GGA-PBEsol predicts that cubic RbCdF3 (Pm-3m, no. 221) (under +1.5% shear between [001] and [110]) has a mean distance to the closest neighbouring atom of 2.391 Å, a distance from rubidium to the closest atom in its first coordination shell of 3.110 Å and a d_max from Rb to its first coordination shell of 3.143 Å.
GGA-PBEsol predicts that HfTiO4 (P63) (on the lattice of GeTiO4) has a mean distance to the closest neighbouring atom of 1.803 Å and an average nearest-neighbor distance at the 4-coordinate Hf site of 1.924 Å.
LDA gives TaNbC2 (P-6m2) (-2.4% biaxial strain in the (0001) plane, other dimensions held) a mean distance to the closest neighbouring atom of 2.210 Å, a distance from niobium to the closest atom in its first coordination shell of 2.215 Å and a d_max from Nb to its first coordination shell of 2.215 Å.
GGA-PBEsol gives AlInO3 (R3c) (+1.6% biaxial strain in the (0001) plane, other dimensions held) a mean distance to the closest neighbouring atom of 1.957 Å, a distance from indium to the closest atom in its first coordination shell of 2.128 Å and a d_max from In to its first coordination shell of 2.295 Å.
GGA-PBEsol predicts that Ca2MgOsO6 (Fm-3m) (on the lattice of Sr2MgOsO6) has a mean distance to the closest neighbouring atom of 2.100 Å and an average nearest-neighbor distance at the 12-coordinate Ca site of 2.781 Å.
rev-vdW-DF2 predicts that SnCdO2 (tin cadmium oxide) (Cm, no. 8) ((010)-plane biaxial strain: -1.5%, cell clamped out of plane) has a mean distance to the closest neighbouring atom of 2.243 Å, a distance from tin to the closest atom in its first coordination shell of 2.166 Å and a d_max from Sn to its first coordination shell of 2.622 Å.
GGA-PBEsol predicts that NaMgVO4 (sodium magnesium vanadium oxide) (Cmcm, no. 63) (+2% [001] uniaxial strain, lateral dimensions fixed) has a mean distance to the closest neighbouring atom of 1.833 Å, a distance from vanadium to the closest atom in its first coordination shell of 1.685 Å and a d_max from V to its first coordination shell of 1.751 Å.
LDA predicts that MgZnSe2 (P63mc) (+3.6% biaxial strain in the (0001) plane, other dimensions held) has a mean distance to the closest neighbouring atom of 2.498 Å, a distance from selenium to the closest atom in its first coordination shell of 2.449 Å and a d_max from Se to its first coordination shell of 2.601 Å.
GGA-PBE predicts that a two-dimensional structure of NbWZrS6 (niobium tungsten zirconium sulfide) (in the NbWReS6 lattice) has a mean distance to the closest neighbouring atom of 2.440 Å, a thickness d from the bottommost to the topmost atom of 3.292 Å and an average nearest-neighbor distance at the 6-coordinate Zr site of 2.517 Å.
GGA-PBEsol predicts that intermetallic Pt3Cd3Pb2 (Pmm2, no. 25) (in the Pt3Cd3Sn2 lattice) has a mean distance to the closest neighbouring atom of 2.791 Å and an average first-shell bond length around the Pb site of 3.061 Å.
GGA-PBEsol predicts that Ti3C2Ge (P63/mmc, no. 194) (-3% [1-100] uniaxial strain, lateral dimensions fixed) has a mean distance to the closest neighbouring atom of 2.169 Å, a distance from titanium to the closest atom in its first coordination shell of 2.044 Å and a d_max from Ti to its first coordination shell of 2.166 Å.
PBE+D3(BJ) gives SnSSe (P2/m, no. 10) (+3% [001] uniaxial strain, lateral dimensions fixed) a mean distance to the closest neighbouring atom of 2.652 Å, a distance from selenium to the closest atom in its first coordination shell of 2.713 Å and a d_max from Se to its first coordination shell of 2.746 Å.